Computed values

At the transition-state theory on ωB97M-V//r2SCAN+rVV10 level, the reaction O-H* + Ru(cymene)(chd) → O-Ru(cymene)(chd·H)* (Ru(cymene)(chd) = (1,3-cyclohexadiene)(p-cymene)ruthenium) at a full inhibitor layer of acetic acid (bound by AcOH + OH* → C2H3O2* + H2O; 0.7 per nm²) on methylated amorphous SiO2 (a model of SiOCH), with 2.8 Si-CH3 and 1.4 OH per nm² (1.45 nm² cell, gas at 10 Pa) (remark: not checked against measurements; from a constrained structure, not a true saddle; one patch of a glass that a learned potential made; the product can fall back, so it assumes a further step that takes 1 s; the slab may have a lower form; with estimated vibrations) shows a log10 of the net turnover frequency in s⁻¹ at 150 °C, neglecting competing reactions of -18.5, a log10 of the net turnover frequency in s⁻¹ at 250 °C, neglecting competing reactions of -15.6 and a log10 of the net turnover frequency in s⁻¹ at 350 °C, neglecting competing reactions of -14.1. At the LAK on r2SCAN geometries level, an O atom (bonded to 1 In, 1 Ga and 1 Zn at 1.83 to 2.14 Å) in low-density amorphous structure of InGaZnO4 at 5.24 grams per cubic centimetre (sample 3, generated by quenching, no defect introduced) (remark: such values missed their lab check; a learned potential made the glass) shows a ¹⁷O quadrupolar coupling constant C_Q of 4.29 MHz.